Calculations on a Ga atom (neighbours O at 1.83, 1.84, 1.85 and 1.92 Å; nearest metal Ga at 2.82 Å; 7.32 Å from the defect) at an O vacancy holding one H (charge 0; as H on metal; the missing O was bonded to 3 Ga; nearest metals Ga at 1.8 Å, Ga at 2.3 Å, Ga at 2.8 Å, Ga at 3.1 Å and Ga at 3.6 Å) in amorphous Ga2O3 (a-Ga2O3) with r²SCAN (remark: not checked against measurements; a learned potential made the glass; this method's Ga and In couplings were 30 to 70% too small in two measured radicals; the isotropic part lacks core polarization; this form is never the stable one in HSE06) yield a ⁶⁹Ga Fermi-contact hyperfine constant of 70.3 MHz, a principal value of A(⁶⁹Ga) with the smallest magnitude of 68.9 MHz, a ⁶⁹Ga HFC tensor principal value of intermediate magnitude of 69.1 MHz and a ⁶⁹Ga hyperfine tensor eigenvalue of greatest magnitude of 73.1 MHz.

With HSE06 on r2SCAN geometries, we obtain for a Ga atom (neighbours O at 1.85, 1.94, 1.98 and 2.09 Å; H at 1.69 Å; nearest metal Zn at 2.82 Å; 1.69 Å from the defect) at an O vacancy holding one H (charge 0; as H on metal; the missing O was bonded to 2 In and 1 Zn; nearest metals Zn at 1.9 Å, In at 1.9 Å, In at 2.9 Å, In at 2.9 Å and Ga at 3.2 Å) in In-Ga-Zn oxide (amorphous, 4:2:3 metal atomic ratio) (remark: not checked against measurements; a learned potential made the glass; this method's Ga and In couplings were 30 to 70% too small in two measured radicals; the isotropic part lacks core polarization; this form is never the stable one in HSE06) a ⁶⁹Ga Fermi-contact hyperfine constant of 255 MHz, a principal value of A(⁶⁹Ga) with the smallest magnitude of 239 MHz, a ⁶⁹Ga HFC tensor principal value of intermediate magnitude of 240 MHz and a ⁶⁹Ga hyperfine tensor eigenvalue of greatest magnitude of 285 MHz.

Calculations on the metal with the most spin at an O vacancy holding one H (charge 0; with one electron trapped on metals) in gallium zinc oxide (amorphous, 1 Ga per 2 Zn) with LAK on r2SCAN geometries (remark: not checked against measurements; a learned potential made the glass; the isotropic part lacks core polarization; such forms are almost never the stable ones; most sites may ionize in a larger cell) yield a ⟨A_iso(⁶⁹Ga)⟩ over 16 sites where that is Ga of 2315 MHz, a lowest isotropic ⁶⁹Ga hyperfine coupling constant among 16 sites where that is Ga of 1093 MHz, a maximum isotropic hyperfine coupling constant of ⁶⁹Ga over 16 sites where that is Ga of 3380 MHz and a 1σ spread of ⁶⁹Ga A_iso over 16 sites where that metal is Ga of 695 MHz.

With HSE06 on r2SCAN geometries, we obtain for a Ga atom (neighbours O at 1.78, 1.84 and 1.90 Å; nearest metal Zn at 2.68 Å; 1.56 Å from the defect) with the most spin in its sphere at an O vacancy (charge +1; the missing O was bonded to 2 Ga and 1 Zn; nearest metals Ga at 1.6 Å, Ga at 2.0 Å, Zn at 2.4 Å, Zn at 3.1 Å and Zn at 3.2 Å) in gallium zinc oxide (amorphous, 1 Ga per 1 Zn) (remark: not checked against measurements; a learned potential made the glass; this method's Ga and In couplings were 30 to 70% too small in two measured radicals; the isotropic part lacks core polarization; this form is never the stable one in HSE06) a ⁶⁹Ga Fermi-contact hyperfine constant of 1781 MHz, a principal value of A(⁶⁹Ga) with the smallest magnitude of 1700 MHz, a ⁶⁹Ga HFC tensor principal value of intermediate magnitude of 1702 MHz and a ⁶⁹Ga hyperfine tensor eigenvalue of greatest magnitude of 1942 MHz.

Calculations on a Ga atom (neighbours O at 1.84, 1.85 and 1.85 Å; H at 1.67 Å; nearest metal Zn at 2.86 Å; 1.67 Å from the defect) at an O vacancy holding one H (charge 0; as H on metal; the missing O was bonded to 2 Ga and 1 Zn; nearest metals Ga at 2.1 Å, Ga at 2.5 Å, Zn at 2.7 Å, Ga at 3.4 Å and In at 3.4 Å) in low-density non-crystalline InGaZnO4 (mass density 5.24 g/cm³) with r²SCAN (remark: not checked against measurements; a learned potential made the glass; this method's Ga and In couplings were 30 to 70% too small in two measured radicals; the isotropic part lacks core polarization; this form is never the stable one in HSE06) yield a ⁶⁹Ga Fermi-contact hyperfine constant of 320 MHz, a principal value of A(⁶⁹Ga) with the smallest magnitude of 304 MHz, a ⁶⁹Ga HFC tensor principal value of intermediate magnitude of 305 MHz and a ⁶⁹Ga hyperfine tensor eigenvalue of greatest magnitude of 350 MHz.

With HSE06 on r2SCAN geometries, we obtain for a Ga atom (neighbours O at 1.80, 1.82 and 1.84 Å; nearest metal Zn at 2.66 Å; 2.26 Å from the defect) at an O vacancy holding one H (charge 0; as H on metal; the missing O was bonded to 2 Ga and 1 Zn; nearest metals Ga at 1.7 Å, Zn at 2.0 Å, Ga at 2.3 Å, Zn at 3.2 Å and Ga at 3.3 Å) in In-Ga-Zn oxide (amorphous, 1:3:6 metal atomic ratio) (remark: not checked against measurements; a learned potential made the glass; this method's Ga and In couplings were 30 to 70% too small in two measured radicals; the isotropic part lacks core polarization; this form is never the stable one in HSE06) a ⁶⁹Ga Fermi-contact hyperfine constant of 690 MHz, a principal value of A(⁶⁹Ga) with the smallest magnitude of 629 MHz, a ⁶⁹Ga HFC tensor principal value of intermediate magnitude of 634 MHz and a ⁶⁹Ga hyperfine tensor eigenvalue of greatest magnitude of 806 MHz.

Calculations on a Ga atom (neighbours O at 1.82, 1.86, 1.88 and 1.89 Å; nearest metal Ga at 3.04 Å; 2.93 Å from the defect) at an O vacancy with one H 3.7 Å away (charge 0; as H on metal; the missing O was bonded to 3 Ga; the metals nearest to the vacant site are Ga at 1.7 Å, In at 2.2 Å, In at 2.3 Å, In at 3.0 Å and Ga at 3.4 Å) in indium gallium oxide (amorphous, 1 In per 2 Ga) with LAK on r2SCAN geometries (remark: not checked against measurements; a learned potential made the glass; the isotropic part lacks core polarization; this form is never the stable one in HSE06) yield a ⁶⁹Ga Fermi-contact hyperfine constant of 94.0 MHz, a principal value of A(⁶⁹Ga) with the smallest magnitude of 90.0 MHz, a ⁶⁹Ga HFC tensor principal value of intermediate magnitude of 91.0 MHz and a ⁶⁹Ga hyperfine tensor eigenvalue of greatest magnitude of 101 MHz.

Calculations on a Ga atom (neighbours O at 1.79, 1.79 and 1.83 Å; nearest metal Ga at 2.73 Å; 1.98 Å from the defect) at an O vacancy with one H 2.2 Å away (charge 0; as H on metal; the missing O was bonded to 2 Ga and 1 Zn; the metals nearest to the vacant site are Ga at 1.8 Å, Ga at 2.0 Å, Zn at 2.4 Å, Ga at 3.1 Å and Ga at 3.1 Å) in gallium zinc oxide (amorphous, 5 Ga per 1 Zn) with HSE06 on r2SCAN geometries (remark: not checked against measurements; a learned potential made the glass; this method's Ga and In couplings were 30 to 70% too small in two measured radicals; the isotropic part lacks core polarization; this form is never the stable one in HSE06) yield a ⁶⁹Ga Fermi-contact hyperfine constant of 524 MHz, a principal value of A(⁶⁹Ga) with the smallest magnitude of 463 MHz, a ⁶⁹Ga HFC tensor principal value of intermediate magnitude of 466 MHz and a ⁶⁹Ga hyperfine tensor eigenvalue of greatest magnitude of 643 MHz.

Calculations on a Ga atom (neighbours O at 1.84, 1.84, 1.85 and 1.87 Å; nearest metal Ga at 3.06 Å; 4.77 Å from the defect) at an O vacancy with one H 3.1 Å away (charge 0; as a hydroxyl; the missing O was bonded to 1 In and 2 Ga; the metals nearest to the vacant site are Ga at 1.5 Å, Ga at 1.5 Å, Ga at 3.0 Å, In at 3.0 Å and In at 3.4 Å) in amorphous In-Ga oxide (In:Ga = 1:5) with r²SCAN (remark: not checked against measurements; a learned potential made the glass; this method's Ga and In couplings were 30 to 70% too small in two measured radicals; the isotropic part lacks core polarization; this form is never the stable one in HSE06) yield a ⁶⁹Ga Fermi-contact hyperfine constant of 146 MHz, a principal value of A(⁶⁹Ga) with the smallest magnitude of 143 MHz, a ⁶⁹Ga HFC tensor principal value of intermediate magnitude of 144 MHz and a ⁶⁹Ga hyperfine tensor eigenvalue of greatest magnitude of 151 MHz.

With r²SCAN, we obtain for a Ga atom (neighbours O at 1.81, 1.85 and 1.87 Å; nearest metal Zn at 2.67 Å; 1.96 Å from the defect) with the most spin in its sphere at an O vacancy (charge +1; the missing O was bonded to 2 In, 1 Ga and 1 Zn; nearest metals Zn at 1.9 Å, Ga at 2.0 Å, In at 2.5 Å, In at 2.7 Å and Ga at 3.2 Å) in In-Ga-Zn oxide (amorphous, 4:1:1 metal atomic ratio) (remark: not checked against measurements; a learned potential made the glass; the structure isn't a minimum in HSE06; this method's Ga and In couplings were 30 to 70% too small in two measured radicals; the isotropic part lacks core polarization; this form is never the stable one in HSE06) a ⁶⁹Ga Fermi-contact hyperfine constant of 1134 MHz, a principal value of A(⁶⁹Ga) with the smallest magnitude of 1066 MHz, a ⁶⁹Ga HFC tensor principal value of intermediate magnitude of 1068 MHz and a ⁶⁹Ga hyperfine tensor eigenvalue of greatest magnitude of 1268 MHz.